Simulation summary

a-InGaZnO4 obtained at a quenching rate of 270 K ps⁻¹, O atom (bonded to 1 In and 3 Ga at 1.88 to 2.46 Å), no defects, quench #4 by r²SCAN (remark: such values missed their lab check; a learned potential made the glass) => ¹⁷O NMR quadrupolar coupling parameter C_Q 3.66 MHz, electric field gradient asymmetry parameter 0.13
amorphous multicomponent oxide with In, Ga and Zn cations in a mole ratio of 4:2:3, In atom (bonded to 5 O; to 6 O without the defect; 2.22 Å from the defect) at an O vacancy (charge 0; the missing O was bonded to 3 In; nearest metals In at 1.6 Å, In at 2.0 Å, In at 2.2 Å, Ga at 3.0 Å and Zn at 3.2 Å) by LAK on r²SCAN geometries (remark: such values missed their lab check, which had only other elements; a learned potential made the glass) => ¹¹⁵In NMR quadrupolar coupling parameter C_Q -289 MHz